DFT results

Compound & Symmetry & System & Theory & Remark & Result \\
\hline
RhCu2Al2 & R3m & on the lattice of NiCu2Al2 & DFT-PBEsol & - & average DOS within approximately ±0.2 eV of the Fermi level 0.435 states/eV per atom \\
WTiS$_3$Se & P3m1 & under an applied pressure of 4.5 GPa & DFT-PBEsol & - & average DOS within approximately ±0.2 eV of the Fermi level 0.282 states/eV per atom \\
Ta$_2$Nb$_2$AsP$_3$ & C2 & +2% uniaxial deformation along [100] & PET-OMat-S (machine-learned potential) & - & mean atomic volume 16.6 Å^3/atom \\
CuAuTe$_2$ & R-3m & - & DFT-PBEsol & without LO-TO splitting & top zone-centre optical mode 146 cm-1 \\
WTaSe$_3$Te & P3m1 & - & PBE+D3(BJ) & - & mean atomic volume 21.6 Å^3/atom \\
LiAg$_7$ & Fm-3m & - & GFN1-xTB (tight binding) & - & mean atomic volume 18.4 Å^3/atom \\
CdMg2ZnS3Se & Cm & +2.4% biaxial strain in the (001) plane & DFT-r2SCAN & - & hole effective mass m$_h$* harmonically averaged over directions 0.541 m₀; energy difference ΔE with respect to the unstrained lattice 4.455 meV per atom; mean in-plane stress (negative in compression) 1.294 GPa \\
CrTaC$_2$ & R-3m & - & rSCAN & - & mean atomic volume 10.2 Å^3/atom \\